[DFT (PBEsol)] tetragonal barium metaplumbate [I4/mcm, no. 140]: highest Γ-point phonon frequency of the simulation cell = 597.6 cm⁻¹
[DFT (PBEsol)] zinc blende indium nitride: highest Γ-point phonon frequency of the simulation cell = 560.6 cm⁻¹
[r2SCAN meta-GGA] tetragonal SrCu2O2 [I41/amd, no. 141]: highest Γ-point phonon frequency of the simulation cell = 614.6 cm⁻¹
[SevenNet-0 (machine-learned potential)] rhombohedral HfRh3 [R-3m, no. 166]: highest Γ-point phonon frequency of the simulation cell = 157.6 cm⁻¹
[DFT (PBEsol)] La4AuAl [P4/mmm] (remark: doubtful: the cells may differ in a second way, such as a distortion that only some of them made, so their differences needn't come from the stated change): highest Γ-point phonon frequency of the simulation cell = 215.9 cm⁻¹
[DFT-LDA] monoclinic IBrCl2 [Cm, no. 8]: highest Γ-point phonon frequency of the simulation cell = 297.5 cm⁻¹
[SevenNet-0 (machine-learned potential)] tetragonal CuAu2BiSe4 [I-42m, no. 121]: highest Γ-point phonon frequency of the simulation cell = 163.9 cm⁻¹
[HSE06 hybrid DFT] rhombohedral Cs2KInCl6 [R-3, no. 148]: highest Γ-point phonon frequency of the simulation cell = 279.7 cm⁻¹
[MACE-MPA-0 (machine-learned potential)] tetragonal TaW3V4Ge4 [I4mm, no. 107]: highest Γ-point phonon frequency of the simulation cell = 285.1 cm⁻¹
[DFT (PBEsol)] orthorhombic Mg2Zn2S3Se [Cmm2, no. 35]: highest Γ-point phonon frequency of the simulation cell = 344.8 cm⁻¹
[DFT (PBEsol)] tetragonal Sr2SeS [P4/mmm, no. 123]: highest Γ-point phonon frequency of the simulation cell = 184.3 cm⁻¹, enthalpy of mixing ΔH_mix from the Fm-3m end members SrS and SrSe = 14.23 meV per atom
[PET-OMat-S (machine-learned potential)] trigonal Sn2SiC [P3m1, no. 156]: highest Γ-point phonon frequency of the simulation cell = 492.6 cm⁻¹